With r2SCAN+rVV10, we obtain for a free-standing (001) film of 2 cation layers cut from polar orthorhombic (Pca21) ZrO2 (polar axis c, with 1 × (F⁻ added on the positive face and O replaced by F on the negative face) per 27 Å² cell, faces named by its polarization as cut) (remark: not checked against measurements; the film left that phase as it relaxed, and what it became depends on the search) a mean bond length of O bound to 4 cations (at the polarization's positive face) of 2.21 Å and a mean Bader charge of O bound to 4 cations (at the polarization's positive face) of -1.35 e. Calculations on a free-standing (010) slab of polar orthorhombic (Pca21) HfO2 with 6 cation layers (polar axis along c, 1 O per surface replaced by 2 F each, per 26 Å² cell) with r2SCAN+rVV10 (remark: not checked against measurements) yield a mean bond length of O bound to 4 cations (at the surface) of 2.19 Å and a mean Bader charge of O bound to 4 cations (at the surface) of -1.35 e. Calculations on a free-standing (111) slab of polar orthorhombic (Pca21) Hf0.5Zr0.5O2 with 5 cation layers (polar c axis, alternating Hf and Zr planes, 1×2 supercell, 3 F⁻ adsorbed on the positive surface and 3 O replaced by F on the negative surface per 91 Å² cell) with r2SCAN+rVV10 (remark: not checked against measurements) yield a mean bond length of O bound to 4 cations (at the polarization's positive face) of 2.18 Å and a mean Bader charge of O bound to 4 cations (at the polarization's positive face) of -1.34 e. With r2SCAN+rVV10, we obtain for a cubic ZnO (110) slab model (rock salt, Fm-3m, 12 cation layers, no substrate) (nothing adsorbed on either face) (remark: not checked against measurements) a mean bond length of O bound to 4 cations (at the surface) of 2.08 Å and a mean Bader charge of O bound to 4 cations (at the surface) of -1.23 e.